Simulation summary

crystal & space group & system & method & remark & result \\
\hline
SnGe$_2$ & I4$_1$/amd & - & r2SCAN & metallic, and in good metals electrons carry most of the heat; the lattice part leaves out scattering by electrons, so may be too high & lowest optical phonon at the zone centre (negative if imaginary) 58.70 cm⁻¹; mean lattice thermal conductivity at 300 K 28.24 W/(m K); lattice thermal conductivity across the c axis at 300 K 30.61 W/(m K); mean lattice thermal conductivity at 300 K with a single isotope of each element 30.77 W/(m K) \\
GdCuMnGe$_2$ & I$\bar{4}$m2 & biaxially strained by -3.6% in the (100) plane & HISS & - & lowest optical phonon at the zone centre (negative if imaginary) 86.87 cm⁻¹ \\
CsIF6 & R-3 & -2% biaxial strain in the (10-10) plane & r2SCAN & - & lowest optical phonon at the zone centre (negative if imaginary) -84.13 cm⁻¹; mean electronic relative permittivity 2.382; long-wavelength refractive index (mean over directions) 1.543 \\
HfZr2TiN4 & Cmmm & - & PBEsol & - & lowest optical phonon at the zone centre (negative if imaginary) 132.2 cm⁻¹ \\